Calculated properties

Formula  Space group  Case  Method  Remark  Result
Pb7SnS6Se2  P2/m  +1.5% biaxial strain in the (100) plane  GGA-PBEsol  -  ΔE vs. the undeformed cell 3.301 meV per atom; ⟨σ_∥⟩ (tension positive) 1.428 GPa
C6H6AlIO2  P-1, triclinic  at 1 GPa  rVV10  doubtful  electron effective mass m* 2.71 mₑ
ordered AlTe0.5S0.5  P4/mmm, tetragonal  -  GGA-PBEsol  -  heat of formation -0.30 eV per atom
CuC2N3  Cmcm, orthorhombic  -  rev-vdW-DF2  -  electron effective mass m* 0.38 mₑ
CaYSe2  P4/mmm, tetragonal  -  MGGAC  -  DOS near E_F (about ±0.4 eV) 0.287 states/eV per atom
N  Immm  at 3 GPa  HSE06+D3  doubtful: two programs disagree under rev-vdW-DF2  electron effective mass m* 1.46 mₑ
ordered In0.875Ga0.125Se0.5S0.5  P3m1, trigonal  -  CAM-B3LYP  -  calculated direct band gap 3.775 eV
CsCl-type CoSi  Pm-3m, cubic  uniaxial [001] strain of +1.6%  r²SCAN  -  average electron speed at the Fermi level 2.693 10⁵ m/s; spin polarisation of the electronic states near the Fermi level -62.13 %; largest on-site spin moment 0.936 Bohr magnetons; ΔE vs. the undeformed cell 2.041 meV per atom; applied uniaxial stress (σ > 0 for tension) 3.395 GPa